r2SCAN gives an O atom (bonded to 1 In, 1 Ga and 2 Zn; to 1 Ga and 2 Zn without the defect; 3.30 Å from the defect) at an O vacancy holding one H (charge +1; as H on metal; the missing O was bonded to 1 In, 1 Ga and 1 Zn; nearest metals Ga at 1.7 Å, In at 2.0 Å, Zn at 3.2 Å, Ga at 3.2 Å and In at 3.7 Å) in amorphous In-Ga-Zn-O (In:Ga:Zn = 3:2:1) (remark: such values missed their lab check; a learned potential made the glass; includes a lasting rearrangement of the glass; the sign means little, as η is near 1) a C_Q(¹⁷O) of 2.14 MHz and a η (EFG) of 0.92.
r2SCAN molecular dynamics predicts that the recoil ejection of Cl from the surface of AlN(0001), with NH2 on three in four of the top Al atoms and NH3 on the rest, then modified (NH2 replaced by Cl: 1.0 per nm²) (single trajectory, Cl bonded to 1 surface Al atom and 0.22 Å lower than the highest atom, given 6.736 eV of kinetic energy along the outward normal, 1.00 nm² supercell, T = 0 K) has an attractive force drawing Cl back to the surface after 8.78 fs of 1.22 eV/Å, an attractive force drawing Cl back to the surface after 17.78 fs of 1.07 eV/Å, an attractive force drawing Cl back to the surface after 26.78 fs of 1.03 eV/Å, an attractive force drawing Cl back to the surface after 37.28 fs of 1.01 eV/Å, an attractive force drawing Cl back to the surface after 46.28 fs of 0.92 eV/Å and an attractive force drawing Cl back to the surface after 58.28 fs of 0.78 eV/Å.
RPBE//rev-vdW-DF2 gives the reaction CH3CH(CH3)OH* → CH3C(CH3)OH* + H* on Ru(0001) precovered with 1.3 dmbd per nm² (1.59 nm² cell, dmbd: 2,3-dimethylbutadiene) (remark: the clean surface's cell may differ in width) a ΔEa,app (covered − clean), with gas-phase reference states of 0.17 eV.
r2SCAN+rVV10 gives a bilayer of MoSiGeN4 (N-Si-N-Mo-N-Ge-N from the bottom) on MoSi2N4 with its upper layer shifted 1/6 of the cell's long diagonal from AbBcBbA AbBcBbA stacking (sites lettered from the bottom, anions in capitals, strained to a common lattice, AbBcBbA BcCaCcB is at 1/3) (remark: not checked against measurements) an E_rel vs. AbBcBbA BcCaCcB stacking of 39.86 meV per unit cell, an interlayer distance between facing atomic planes of 3.257 Å and a potential step ΔV (upper minus lower vacuum) of -554.1 mV.
r2SCAN-D4//ωB97X-D3(BJ) predicts that the reactant complex of the gas-phase abstraction Ir(EtCp)(CO)2 + Cl → Ir(cyclo[C(CHCH3)CHCHCHCH])(CO)2 + HCl (doublet) (remark: not checked against measurements) has a H(298 K) − ΣH(free reactants, 298 K) of -145.8 kJ/mol.
LAK on r2SCAN geometries gives a Zn atom (bonded to 4 O; 3.15 Å from the defect) at an O vacancy holding one H (charge -1; as H on metal; the missing O was bonded to 3 In and 1 Zn; nearest metals Zn at 1.7 Å, In at 1.9 Å, In at 2.7 Å, Zn at 3.1 Å and In at 3.2 Å) in amorphous In-Ga-Zn oxide (In:Ga:Zn = 5:1:6) (remark: such values missed their lab check; a learned potential made the glass; metals trap two of the electrons, and in HSE06 such forms are almost never as stable as charge +1) a ⁶⁷Zn quadrupole coupling constant (C_Q) of -16.3 MHz.
HSE06 gives a complex of a B-on-Si substitution and a N-on-O substitution in zircon-type HfSiO4 (charge -1, spin 1/2, about Cs symmetry, nucleus: B with 3 O at 1.50 to 1.51 Å and 1 N at 1.55 Å, part of the defect, 1.55 Å from the atom with the most spin) (remark: in a test radical the isotropic part was over 25% off the all-electron value) a ¹¹B Fermi contact term A_iso of -22.6 MHz and an axial part b of the boron-11 hyperfine tensor (where A∥ = a + 2b) of 2.99 MHz.
harmonic transition-state theory on r2SCAN+rVV10//rev-vdW-DF2 gives the decomposition of surface-bound CH3CH(CH3)OH to surface-bound CH3CH(CH2)OH and H on Mo(110) with 10.7 coadsorbed F atoms per nm² (simulation cell of 1.12 nm² in the surface plane) (remark: the same calculation in rev-vdW-DF2 missed its lab check on clean surfaces' barriers; the layer has a lower arrangement that the search missed; the layer rearranges into a higher form than its reference, and a lower one may exist; may be too fast, as any rise to the separated fragments isn't counted) a log10 of the forward rate coefficient in s⁻¹ at 200 °C of 1.0, a log10 of the forward rate coefficient in s⁻¹ at 300 °C of 2.9 and a log10 of the forward rate coefficient in s⁻¹ at 400 °C of 4.3.